DFT results

Compound, System, Theory, Computed minimum vertical band gap [eV]
BiSbS3, "sheet, -1.5% uniaxial strain in its plane, at right angles to a shortest lattice vector", HSE06@PBE, 1.677